DFT results

When the Ca(Hf)–S(O) complex in monoclinic HfO2 [P21/c] (charge -1, spin 1/2, on the O site with 3 Hf at a mean 2.08 Å, about C1 symmetry, nucleus: O with 3 Hf at 2.08 to 2.15 Å, 2.57 Å from the atom with the most spin) is calculated with hybrid DFT (HSE06) (remark: this charge is never the stable one; the sign means little, as η is near 1), the ¹⁷O quadrupolar coupling constant C_Q is -1.40 MHz and the η_Q is 0.93.

We ran r2SCAN on HSE06 geometries on N on O's site next to Ta on Zr's site in monoclinic ZrO2 [P21/c] (charge -1, spin 1/2, on the O site with 4 Zr at a mean 2.21 Å, about C1 symmetry, nucleus: O with 1 Ta at 2.13 Å and 3 Zr at 2.19 to 2.28 Å, 2.13 Å from the atom with the most spin) and found that its ¹⁷O quadrupolar coupling constant C_Q is -0.96 MHz and its Voronoi atomic spin population ρ is 0.048 electrons.

We ran r2SCAN on HSE06 geometries on Cl on O's site next to Ge on Al's site in alpha-Al2O3 [R-3c] (charge +1, spin 1/2, about C1 symmetry, nucleus: O with 1 Ge at 1.83 Å and 3 Al at 1.85 to 2.02 Å, 1.83 Å from the atom with the most spin) (remark: this charge is never the stable one; the sign means little, as η is near 1) and found that its ¹⁷O quadrupolar coupling constant C_Q is -2.80 MHz.